Computed values

Q: What does detailed balance with unit sticking on optB88-vdW//rev-vdW-DF2 give for Al(C2H5)2Cp adsorbed on Al/Ir-terminated IrAl(110) (remark: the same calculation in rev-vdW-DF2 missed its lab check on binding energies)?
A: The log₁₀ of the desorption rate coefficient in s⁻¹ at 200 °C is -10.1, the log₁₀ of the desorption rate coefficient in s⁻¹ at 300 °C is -4.6 and the log₁₀ of the desorption rate coefficient in s⁻¹ at 400 °C is -0.8.